Relaxed structures from a DFT study of these cases:
- (cyclopentadienyl)tris(dimethylamido)hafnium adsorbed on a full inhibitor layer of thiophene (bound by thiophene → C4H3S* + ½ H2; 4.7 per nm²) on bare Cu(111)
- the reaction HfCp(NMe2)3 → C11H22HfN3* + H* (by C-H scission; HfCp(NMe2)3 = (cyclopentadienyl)tris(dimethylamido)hafnium) at a full inhibitor layer of thiophene (bound by thiophene → C4H3S* + ½ H2; 4.7 per nm²) on bare Cu(111)
- the reaction HfCp(NMe2)3 → Hf(C5H5)(NMe2)2* + NMe2* (HfCp(NMe2)3 = (cyclopentadienyl)tris(dimethylamido)hafnium) at a full inhibitor layer of thiophene (bound by thiophene → C4H3S* + ½ H2; 4.7 per nm²) on bare Cu(111)
- the reaction [C4H3S]* + HfCp(NMe2)3 → NMe2* + [C4H3S]Hf(C5H5)(NMe2)2* (HfCp(NMe2)3 = (cyclopentadienyl)tris(dimethylamido)hafnium) at a full inhibitor layer of thiophene (bound by thiophene → C4H3S* + ½ H2; 4.7 per nm²) on bare Cu(111)
- (cyclopentadienyl)tris(dimethylamido)hafnium adsorbed on a full inhibitor layer of thiophene (bound by thiophene → C4H3S* + ½ H2; 4.7 per nm²), less one molecule per cell, on bare Cu(111)
- the reaction HfCp(NMe2)3 → C11H22HfN3* + H* (by C-H scission; HfCp(NMe2)3 = (cyclopentadienyl)tris(dimethylamido)hafnium) at a full inhibitor layer of thiophene (bound by thiophene → C4H3S* + ½ H2; 4.7 per nm²), less one molecule per cell, on bare Cu(111)
- the reaction HfCp(NMe2)3 → Hf(C5H5)(NMe2)2* + NMe2* (HfCp(NMe2)3 = (cyclopentadienyl)tris(dimethylamido)hafnium) at a full inhibitor layer of thiophene (bound by thiophene → C4H3S* + ½ H2; 4.7 per nm²), less one molecule per cell, on bare Cu(111)
- the reaction [C4H3S]* + HfCp(NMe2)3 → NMe2* + [C4H3S]Hf(C5H5)(NMe2)2* (HfCp(NMe2)3 = (cyclopentadienyl)tris(dimethylamido)hafnium) at a full inhibitor layer of thiophene (bound by thiophene → C4H3S* + ½ H2; 4.7 per nm²), less one molecule per cell, on bare Cu(111)

They can include metastable forms and reference structures, such as a clean host or a free molecule. Learned potentials proposed many of the starting structures, and made any amorphous part.

A slab (C35Cu108H41HfN3S6), relaxed in r2SCAN+rVV10 with the first 54 atoms held:
194
Lattice="13.0813 0 0 -6.5407 11.3288 0 0 0 30" pbc="T T F"
Cu 2.907 0 6
Cu 7.267 0 6
Cu 11.628 0 6
Cu 0.727 1.259 6
Cu 5.087 1.259 6
Cu 9.448 1.259 6
Cu -1.454 2.518 6
Cu 2.907 2.518 6
Cu 7.267 2.518 6
Cu 0.727 3.776 6
Cu 5.087 3.776 6
Cu 9.448 3.776 6
Cu -1.454 5.035 6
Cu 2.907 5.035 6
Cu 7.267 5.035 6
Cu -3.634 6.294 6
Cu 0.727 6.294 6
Cu 5.087 6.294 6
Cu -1.454 7.553 6
Cu 2.907 7.553 6
Cu 7.267 7.553 6
Cu -3.634 8.811 6
Cu 0.727 8.811 6
Cu 5.087 8.811 6
Cu -5.814 10.07 6
Cu -1.453 10.07 6
Cu 2.907 10.07 6
Cu 1.454 0 8.056
Cu 5.814 0 8.056
Cu 10.174 0 8.056
Cu -0.727 1.259 8.056
Cu 3.634 1.259 8.056
Cu 7.994 1.259 8.056
Cu 1.454 2.518 8.056
Cu 5.814 2.518 8.056
Cu 10.174 2.518 8.056
Cu -0.727 3.776 8.056
Cu 3.634 3.776 8.056
Cu 7.994 3.776 8.056
Cu -2.907 5.035 8.056
Cu 1.454 5.035 8.056
Cu 5.814 5.035 8.056
Cu -0.727 6.294 8.056
Cu 3.634 6.294 8.056
Cu 7.994 6.294 8.056
Cu -2.907 7.553 8.056
Cu 1.454 7.553 8.056
Cu 5.814 7.553 8.056
Cu -5.087 8.811 8.056
Cu -0.727 8.811 8.056
Cu 3.634 8.811 8.056
Cu -2.907 10.07 8.056
Cu 1.454 10.07 8.056
Cu 5.814 10.07 8.056
Cu 0.001 0.004 10.087
Cu 6.508 1.231 10.113
Cu 10.879 1.246 10.115
Cu 2.166 1.264 10.114
Cu -0.006 2.509 10.078
Cu 4.359 2.506 10.072
Cu 8.71 2.475 10.091
Cu 10.911 3.745 10.089
Cu 2.185 3.756 10.128
Cu 6.532 3.779 10.105
Cu 0.023 5.027 10.118
Cu 4.348 5.023 10.102
Cu 8.717 5.015 10.064
Cu -2.217 6.28 10.119
Cu 2.178 6.289 10.084
Cu 6.551 6.273 10.09
Cu -4.351 7.54 10.135
Cu -0.012 7.518 10.104
Cu 4.333 7.546 10.102
Cu -2.19 8.786 10.085
Cu 2.194 8.814 10.111
Cu 6.533 8.796 10.069
Cu -4.361 10.033 10.089
Cu -0.03 10.052 10.105
Cu 4.333 10.058 10.093
Cu -2.186 11.304 10.117
Cu 2.156 11.305 10.105
Cu 7.259 2.494 12.071
Cu 9.469 3.708 12.051
Cu 0.751 3.753 12.138
Cu 5.081 3.806 12.128
Cu -1.443 5.025 12.075
Cu 2.904 5.02 12.128
Cu 5.112 6.3 12.085
Cu -1.453 7.502 12.14
Cu 7.236 7.586 12.099
Cu 0.71 8.794 12.05
Cu 5.098 8.798 12.106
Cu 7.248 10.056 12.101
Cu -3.707 11.312 12.071
Cu 0.639 11.313 12.142
Cu 5.109 11.279 12.07
Cu 5.022 1.228 12.18
Cu 9.4 1.226 12.189
Cu 0.725 1.275 12.19
Cu 2.948 2.516 12.177
Cu 11.63 2.479 12.172
Cu 7.301 4.995 12.166
Cu 9.401 6.217 12.212
Cu 0.764 6.277 12.213
Cu 2.917 7.573 12.179
Cu -3.662 8.803 12.226
Cu -1.504 9.993 12.18
Cu 2.952 10.074 12.236
C 4.425 2.207 13.819
C -0.371 2.3 13.829
C 8.376 5.369 13.847
C 2.173 6.805 13.827
C -2.574 8.992 13.874
C 2.493 11.1 13.852
H 9.815 3.822 14.41
H 12.73 0.231 14.515
S 5.755 3.105 14.518
S 0.9 10.699 14.475
H -2.465 11.076 14.506
H 10.531 1.193 14.565
S 3.265 5.685 14.617
H 0.456 7.919 14.565
C 9.533 0.792 14.669
H 2.53 1.526 14.669
S -0.081 3.81 14.669
C 9.112 4.584 14.738
S -2.267 7.501 14.736
C -0.195 1.275 14.764
C 3.461 2.061 14.821
S 7.413 6.459 14.803
C 1.231 7.197 14.776
C -2.321 10.037 14.765
H 4.485 9.151 15.414
H 6.72 9.358 15.55
C 7.469 0.551 15.722
C 8.658 1.222 15.701
H -5.063 10.557 15.66
C 0.151 1.696 16.068
C 3.798 2.642 16.064
C 5.022 3.265 16.058
C 8.914 4.878 16.103
C 2.441 5.74 16.115
C 1.384 6.606 16.051
H -4.748 8.89 16.113
C -1.886 9.64 16.05
C 0.26 3.057 16.173
C -1.801 8.279 16.186
C -5.511 9.679 16.152
C 8.007 5.891 16.302
H 6.638 0.675 16.399
H 8.912 1.998 16.41
C 4.215 8.838 16.414
H 5.572 7.117 16.799
H 0.284 1.003 16.891
H 3.152 2.595 16.933
H 5.531 3.772 16.864
H 9.433 4.375 16.91
H 0.758 6.842 16.901
H -1.686 10.335 16.857
H 2.586 10.254 16.919
H 0.499 3.649 17.044
H 2.808 5.193 16.969
H -1.541 7.71 17.066
C 4.783 7.767 17.146
H 7.691 6.325 17.24
C 3.194 9.409 17.202
N 7.184 9.975 17.52
H -4.282 11.319 17.83
H -3.925 9.63 18.197
C -4.713 10.395 18.254
C 4.109 7.674 18.387
C 3.128 8.696 18.423
Hf 5.375 9.798 18.495
H 9.709 1.771 18.611
H -1.002 2.205 18.839
H 9.078 0.135 18.853
N 11.167 0.301 19.028
C 9.838 0.841 19.186
H 4.315 6.962 19.173
H 2.462 8.905 19.248
H 0.087 0.904 19.345
H -4.94 10.569 19.307
C 12.149 1.288 19.444
H 7.32 7.796 19.451
H 9.632 1.092 20.239
N 6.091 9.255 20.331
C 6.975 8.114 20.44
H 12.008 1.576 20.497
H 6.486 7.252 20.923
H 7.869 8.353 21.037
H 4.971 10.554 21.528
C 5.636 9.695 21.629
H 5.09 8.904 22.168
H 6.481 9.99 22.271

A slab (C24Cu108H18S6), relaxed in r2SCAN+rVV10 with the first 54 atoms held:
156
Lattice="13.0813 0 0 -6.5407 11.3288 0 0 0 25" pbc="T T F"
Cu 2.907 0 6
Cu 7.267 0 6
Cu 11.628 0 6
Cu 0.727 1.259 6
Cu 5.087 1.259 6
Cu 9.448 1.259 6
Cu -1.454 2.518 6
Cu 2.907 2.518 6
Cu 7.267 2.518 6
Cu 0.727 3.776 6
Cu 5.087 3.776 6
Cu 9.448 3.776 6
Cu -1.454 5.035 6
Cu 2.907 5.035 6
Cu 7.267 5.035 6
Cu -3.634 6.294 6
Cu 0.727 6.294 6
Cu 5.087 6.294 6
Cu -1.454 7.553 6
Cu 2.907 7.553 6
Cu 7.267 7.553 6
Cu -3.634 8.811 6
Cu 0.727 8.811 6
Cu 5.087 8.811 6
Cu -5.814 10.07 6
Cu -1.453 10.07 6
Cu 2.907 10.07 6
Cu 1.454 0 8.056
Cu 5.814 0 8.056
Cu 10.174 0 8.056
Cu -0.727 1.259 8.056
Cu 3.634 1.259 8.056
Cu 7.994 1.259 8.056
Cu 1.454 2.518 8.056
Cu 5.814 2.518 8.056
Cu 10.174 2.518 8.056
Cu -0.727 3.776 8.056
Cu 3.634 3.776 8.056
Cu 7.994 3.776 8.056
Cu -2.907 5.035 8.056
Cu 1.454 5.035 8.056
Cu 5.814 5.035 8.056
Cu -0.727 6.294 8.056
Cu 3.634 6.294 8.056
Cu 7.994 6.294 8.056
Cu -2.907 7.553 8.056
Cu 1.454 7.553 8.056
Cu 5.814 7.553 8.056
Cu -5.087 8.811 8.056
Cu -0.727 8.811 8.056
Cu 3.634 8.811 8.056
Cu -2.907 10.07 8.056
Cu 1.454 10.07 8.056
Cu 5.814 10.07 8.056
Cu -0.001 0.009 10.087
Cu 6.511 1.239 10.118
Cu 2.163 1.268 10.12
Cu 10.878 1.25 10.123
Cu -0.008 2.511 10.089
Cu 4.362 2.509 10.073
Cu 8.71 2.48 10.095
Cu -2.162 3.742 10.099
Cu 2.188 3.762 10.127
Cu 6.534 3.786 10.121
Cu 0.021 5.032 10.12
Cu 4.351 5.022 10.11
Cu 8.716 5.016 10.079
Cu -2.22 6.277 10.124
Cu 2.178 6.292 10.089
Cu 6.55 6.275 10.088
Cu -4.349 7.541 10.134
Cu -0.007 7.522 10.101
Cu 4.332 7.548 10.102
Cu -2.189 8.791 10.089
Cu 2.193 8.815 10.116
Cu 6.531 8.799 10.067
Cu -4.361 10.037 10.085
Cu -0.033 10.06 10.116
Cu 4.33 10.063 10.097
Cu -2.184 11.306 10.121
Cu 2.154 11.309 10.107
Cu 7.274 2.507 12.081
Cu 9.488 3.704 12.056
Cu 0.759 3.768 12.131
Cu 5.078 3.806 12.149
Cu -1.44 5.014 12.087
Cu 2.907 5.031 12.14
Cu 5.112 6.304 12.083
Cu -1.446 7.495 12.121
Cu 7.233 7.592 12.088
Cu 0.703 8.796 12.054
Cu 5.089 8.803 12.104
Cu 7.246 10.058 12.089
Cu -3.708 11.317 12.067
Cu 5.105 11.277 12.072
Cu 5.02 1.229 12.178
Cu 9.397 1.224 12.201
Cu 0.731 1.279 12.209
Cu 2.948 2.523 12.17
Cu 11.64 2.456 12.219
Cu 7.3 5.018 12.197
Cu 9.409 6.222 12.237
Cu 0.762 6.277 12.223
Cu 2.913 7.571 12.19
Cu -3.659 8.799 12.216
Cu -1.511 9.994 12.211
Cu 2.931 10.076 12.235
Cu 0.642 11.322 12.154
C 4.488 2.261 13.808
C 2.216 6.774 13.847
C -0.336 2.146 13.874
C 8.319 5.523 13.883
C -2.634 9.052 13.888
C 2.436 11.083 13.852
S 5.905 3.037 14.488
H 9.614 3.863 14.467
H 0.445 7.831 14.541
S 0.864 10.663 14.523
H -2.789 11.132 14.515
H 12.85 0.079 14.57
H 10.543 1.079 14.594
C 9.543 0.688 14.726
H 2.562 1.731 14.695
S -0.06 3.669 14.699
S 3.342 5.717 14.67
C -0.106 1.131 14.81
C 3.541 2.179 14.833
C 8.976 4.684 14.787
S 7.415 6.68 14.828
C 1.246 7.144 14.776
S -2.221 7.601 14.771
C -2.559 10.113 14.793
C 8.741 1.039 15.84
C 7.536 0.394 15.866
C 0.27 1.573 16.1
C 3.956 2.704 16.075
C 5.227 3.224 16.05
C 8.767 4.984 16.148
C 1.404 6.587 16.064
C -2.168 9.762 16.104
C 0.344 2.938 16.196
C 2.504 5.775 16.162
C -1.932 8.418 16.245
C 7.933 6.062 16.332
H 6.746 0.468 16.597
H 9.056 1.741 16.603
H 5.796 3.68 16.848
H 0.47 0.902 16.927
H 0.744 6.802 16.895
H -2.091 10.475 16.917
H 3.328 2.698 16.958
H 9.222 4.437 16.964
H 2.875 5.248 17.028
H 0.59 3.539 17.058
H -1.655 7.879 17.139
H 7.612 6.506 17.263

A slab (C35Cu108H41HfN3S6), relaxed in r2SCAN+rVV10 with the first 54 atoms held:
194
Lattice="13.0813 0 0 -6.5407 11.3288 0 0 0 30" pbc="T T F"
Cu 2.907 0 6
Cu 7.267 0 6
Cu 11.628 0 6
Cu 0.727 1.259 6
Cu 5.087 1.259 6
Cu 9.448 1.259 6
Cu -1.454 2.518 6
Cu 2.907 2.518 6
Cu 7.267 2.518 6
Cu 0.727 3.776 6
Cu 5.087 3.776 6
Cu 9.448 3.776 6
Cu -1.454 5.035 6
Cu 2.907 5.035 6
Cu 7.267 5.035 6
Cu -3.634 6.294 6
Cu 0.727 6.294 6
Cu 5.087 6.294 6
Cu -1.454 7.553 6
Cu 2.907 7.553 6
Cu 7.267 7.553 6
Cu -3.634 8.811 6
Cu 0.727 8.811 6
Cu 5.087 8.811 6
Cu -5.814 10.07 6
Cu -1.453 10.07 6
Cu 2.907 10.07 6
Cu 1.454 0 8.056
Cu 5.814 0 8.056
Cu 10.174 0 8.056
Cu -0.727 1.259 8.056
Cu 3.634 1.259 8.056
Cu 7.994 1.259 8.056
Cu 1.454 2.518 8.056
Cu 5.814 2.518 8.056
Cu 10.174 2.518 8.056
Cu -0.727 3.776 8.056
Cu 3.634 3.776 8.056
Cu 7.994 3.776 8.056
Cu -2.907 5.035 8.056
Cu 1.454 5.035 8.056
Cu 5.814 5.035 8.056
Cu -0.727 6.294 8.056
Cu 3.634 6.294 8.056
Cu 7.994 6.294 8.056
Cu -2.907 7.553 8.056
Cu 1.454 7.553 8.056
Cu 5.814 7.553 8.056
Cu -5.087 8.811 8.056
Cu -0.727 8.811 8.056
Cu 3.634 8.811 8.056
Cu -2.907 10.07 8.056
Cu 1.454 10.07 8.056
Cu 5.814 10.07 8.056
Cu 6.501 1.234 10.105
Cu 2.192 1.263 10.082
Cu 10.897 1.285 10.118
Cu -0.012 2.49 10.107
Cu 4.361 2.505 10.115
Cu 8.722 2.475 10.087
Cu 2.203 3.767 10.099
Cu 6.516 3.76 10.08
Cu 10.902 3.768 10.09
Cu -0.012 5.031 10.108
Cu 4.38 5.048 10.148
Cu 8.71 5.025 10.052
Cu -2.17 6.259 10.13
Cu 2.173 6.307 10.091
Cu 6.532 6.3 10.08
Cu -0.018 7.546 10.111
Cu 4.345 7.536 10.134
Cu 8.69 7.558 10.142
Cu -2.195 8.779 10.084
Cu 2.185 8.836 10.126
Cu 6.549 8.808 10.111
Cu -4.351 10.038 10.087
Cu -0.005 10.013 10.135
Cu 4.33 10.072 10.096
Cu -2.187 11.305 10.14
Cu 2.166 11.319 10.089
Cu 6.535 11.318 10.053
Cu 11.656 0.029 12.065
Cu 0.733 1.25 12.128
Cu 7.256 2.486 12.066
Cu 0.776 3.76 12.055
Cu 9.392 3.753 12.054
Cu 7.274 4.999 12.05
Cu 2.926 5.08 12.108
Cu 9.405 6.226 12.062
Cu 0.686 6.254 12.12
Cu 5.077 8.894 12.081
Cu -1.446 9.986 12.15
Cu 7.254 10.08 12.133
Cu -3.669 11.299 12.101
Cu 0.653 11.284 12.085
Cu 9.449 1.259 12.18
Cu -1.437 2.528 12.24
Cu 2.921 2.554 12.181
Cu 5.106 3.802 12.165
Cu 5.144 6.319 12.242
Cu -1.469 7.489 12.161
Cu 2.94 7.637 12.179
Cu 7.232 7.558 12.249
Cu 0.753 8.725 12.223
Cu -3.643 8.783 12.206
Cu 5.039 1.208 12.254
Cu -1.468 4.951 12.265
Cu 2.884 10.169 12.257
H -5.089 11.302 13.071
C 1.742 7.683 13.837
C -2.54 8.707 13.841
C 9.332 0.225 13.903
C 4.341 2.091 13.885
C -1.486 3.632 13.941
C 6.266 6.918 13.94
S 2.035 6.064 14.449
H 2.341 1.444 14.464
C 3.152 2.143 14.631
S 5.395 3.325 14.567
H 0.591 3.621 14.577
H 7.809 5.514 14.581
S -2.32 7.121 14.563
H -2.028 10.708 14.556
H 4.706 10.87 14.648
S 7.885 0.779 14.717
H 7.74 9.227 14.728
C -1.993 9.637 14.739
S 10.102 3.655 14.842
S 5.133 7.892 14.839
C -0.45 3.647 14.879
C 7.022 6.202 14.876
H 1.452 9.573 14.865
C 3.72 11.243 14.896
C 1.638 8.513 14.952
H -6.104 11.278 15.022
C 3.111 3.129 15.652
C 4.26 3.866 15.737
C -4.802 9.284 15.675
H -4.141 8.465 15.933
C -1.412 9.078 15.901
C -1.52 7.711 15.961
C 2.023 6.528 16.101
C -5.911 11.311 16.098
C 9.815 0.102 16.222
C -0.854 3.699 16.23
C 6.694 6.443 16.228
C 1.795 7.877 16.201
C 8.528 0.575 16.293
H 2.256 3.28 16.303
H 1.009 0.966 16.373
C 10.859 3.712 16.374
H 4.497 4.687 16.398
C 5.67 7.353 16.374
N -4.951 10.268 16.486
H 5.207 0.505 16.64
H 6.231 11.154 16.631
H -1.115 7.031 16.696
H -0.892 9.658 16.652
H 2.198 5.812 16.89
H 3.519 0.85 16.968
H -0.167 3.727 17.07
H 7.175 5.942 17.061
H 1.746 8.408 17.146
H 3.883 11.237 17.1
H 7.963 0.846 17.173
H 10.282 3.73 17.287
H 5.175 7.673 17.28
C 4.51 0.76 17.449
H -3.866 7.268 17.721
H 4.755 1.763 17.817
H -0.009 10.572 18.414
Hf -3.914 10.385 18.471
N -2.049 11.096 18.512
C -3.936 7.856 18.624
H -0.447 1.244 18.767
H 6.955 8.198 18.824
H 1.516 2.736 18.944
N 1.544 0.635 19.13
H 6.294 10.846 19.073
C -0.762 10.926 19.133
H -1.809 8.09 19.206
C 7.952 8.349 19.213
C 0.116 0.509 19.36
H 3.088 2.038 19.377
C -2.851 8.279 19.417
H 6.146 0.549 19.541
C 2.013 1.947 19.527
H -0.819 10.207 19.95
H -0.139 0.668 20.418
C -4.776 9.075 20.375
C -3.363 9.042 20.494
H 1.798 2.144 20.588
H -5.456 9.581 21.044
H -2.785 9.523 21.269

A slab (C35Cu108H41HfN3S6), relaxed in r2SCAN+rVV10 with the first 54 atoms held:
194
Lattice="13.0813 0 0 -6.5407 11.3288 0 0 0 30" pbc="T T F"
Cu 2.907 0 6
Cu 7.267 0 6
Cu 11.628 0 6
Cu 0.727 1.259 6
Cu 5.087 1.259 6
Cu 9.448 1.259 6
Cu -1.454 2.518 6
Cu 2.907 2.518 6
Cu 7.267 2.518 6
Cu 0.727 3.776 6
Cu 5.087 3.776 6
Cu 9.448 3.776 6
Cu -1.454 5.035 6
Cu 2.907 5.035 6
Cu 7.267 5.035 6
Cu -3.634 6.294 6
Cu 0.727 6.294 6
Cu 5.087 6.294 6
Cu -1.454 7.553 6
Cu 2.907 7.553 6
Cu 7.267 7.553 6
Cu -3.634 8.811 6
Cu 0.727 8.811 6
Cu 5.087 8.811 6
Cu -5.814 10.07 6
Cu -1.453 10.07 6
Cu 2.907 10.07 6
Cu 1.454 0 8.056
Cu 5.814 0 8.056
Cu 10.174 0 8.056
Cu -0.727 1.259 8.056
Cu 3.634 1.259 8.056
Cu 7.994 1.259 8.056
Cu 1.454 2.518 8.056
Cu 5.814 2.518 8.056
Cu 10.174 2.518 8.056
Cu -0.727 3.776 8.056
Cu 3.634 3.776 8.056
Cu 7.994 3.776 8.056
Cu -2.907 5.035 8.056
Cu 1.454 5.035 8.056
Cu 5.814 5.035 8.056
Cu -0.727 6.294 8.056
Cu 3.634 6.294 8.056
Cu 7.994 6.294 8.056
Cu -2.907 7.553 8.056
Cu 1.454 7.553 8.056
Cu 5.814 7.553 8.056
Cu -5.087 8.811 8.056
Cu -0.727 8.811 8.056
Cu 3.634 8.811 8.056
Cu -2.907 10.07 8.056
Cu 1.454 10.07 8.056
Cu 5.814 10.07 8.056
Cu 6.498 1.243 10.099
Cu 2.186 1.262 10.086
Cu 10.895 1.284 10.13
Cu -0.014 2.497 10.114
Cu 4.359 2.506 10.108
Cu 8.731 2.473 10.102
Cu -2.172 3.773 10.093
Cu 2.197 3.761 10.094
Cu 6.52 3.759 10.08
Cu 4.389 5.044 10.137
Cu 8.716 5.021 10.058
Cu -0.001 5.053 10.149
Cu -2.17 6.263 10.13
Cu 2.174 6.293 10.086
Cu 6.536 6.3 10.08
Cu -0.014 7.535 10.107
Cu 4.341 7.525 10.138
Cu 8.691 7.556 10.141
Cu -2.195 8.779 10.083
Cu 2.201 8.822 10.127
Cu 6.545 8.805 10.113
Cu -4.354 10.033 10.093
Cu -0.019 10.04 10.087
Cu 4.335 10.073 10.089
Cu -2.199 11.31 10.137
Cu 2.17 11.321 10.091
Cu 6.533 11.32 10.056
Cu 11.648 0.013 12.067
Cu 0.727 1.247 12.136
Cu 7.262 2.484 12.07
Cu 9.406 3.749 12.072
Cu 0.789 3.765 12.071
Cu 2.956 5.03 12.079
Cu 7.277 4.99 12.052
Cu 9.413 6.223 12.063
Cu 0.709 8.818 12.08
Cu 5.05 8.868 12.074
Cu -1.47 10.006 12.136
Cu 7.242 10.066 12.136
Cu -3.684 11.291 12.109
Cu 0.637 11.305 12.068
Cu 5.027 1.211 12.247
Cu 9.435 1.229 12.224
Cu -1.438 2.521 12.24
Cu 2.926 2.536 12.184
Cu 5.116 3.78 12.166
Cu 0.758 6.319 12.227
Cu 5.147 6.3 12.244
Cu -1.45 7.5 12.16
Cu 7.234 7.548 12.243
Cu 2.904 7.575 12.208
Cu -3.638 8.766 12.22
Cu -1.448 4.966 12.255
Cu 2.867 10.13 12.25
H -5.112 11.29 13.081
C 9.349 0.071 13.916
C 4.329 2.06 13.9
C -1.568 3.541 13.946
C 6.301 6.905 13.93
C 1.771 7.087 13.86
C -2.54 8.657 13.859
H 2.35 1.389 14.516
S 5.453 3.187 14.641
H 0.485 3.852 14.595
H 7.763 5.422 14.581
S -2.275 7.078 14.587
H 1.14 9.039 14.609
H -2.08 10.673 14.568
H 4.798 10.899 14.613
C 3.197 2.028 14.728
S 2.426 5.691 14.669
H -5.282 9.2 14.729
S 7.875 0.469 14.768
S 10.006 3.515 14.827
S 5.195 7.919 14.819
C 1.537 8.056 14.838
C -2.019 9.604 14.755
C -0.561 3.802 14.877
C 6.999 6.139 14.87
C 3.783 11.162 14.886
H -6 11.228 15.152
C -4.782 9.161 15.698
C 3.249 2.875 15.862
H -4.167 8.297 15.916
C -1.425 9.065 15.921
C 4.424 3.575 15.958
C -1.491 7.696 15.98
C -0.997 4.001 16.205
C 2.361 6.388 16.231
C 6.644 6.368 16.217
C 1.866 7.668 16.154
C -5.83 11.194 16.231
C 3.35 11.282 16.223
C 8.565 0.298 16.325
C 10.721 3.882 16.338
C 5.664 7.325 16.355
H 1.134 0.812 16.566
H 2.438 2.969 16.579
N -4.93 10.084 16.577
H 4.725 4.296 16.703
H -1.062 7.028 16.713
H -0.917 9.662 16.666
H 6.296 11.055 16.737
H 5.111 0.455 16.927
H -0.329 4.226 17.03
H 1.743 8.317 17.014
H 2.695 5.849 17.106
H 7.082 5.83 17.051
H 3.99 11.134 17.087
H 7.994 0.493 17.222
H 10.127 3.964 17.238
H 3.406 0.664 17.274
H 5.163 7.655 17.255
H -3.812 6.977 17.596
C 4.397 0.579 17.753
H 4.587 1.55 18.227
C -3.885 7.493 18.542
Hf -3.94 10.021 18.588
H -0.048 10.398 18.552
N -2.11 10.81 18.705
H 7 7.751 18.798
H 12.507 0.709 19.036
H -1.758 7.742 19.12
H 6.248 10.297 19.112
C 7.998 7.9 19.185
C -0.814 10.636 19.305
N 1.436 0.153 19.367
H 1.316 2.26 19.386
C -2.801 7.883 19.355
C 6.553 11.257 19.54
H 6.051 0.225 19.814
H 2.9 1.588 19.821
C 1.825 1.438 19.911
H -0.832 9.829 20.037
C -4.735 8.541 20.396
C -3.321 8.54 20.496
H 6.265 11.26 20.602
H 1.559 1.519 20.976
H 7.662 8.972 21.111
H -2.747 8.975 21.301
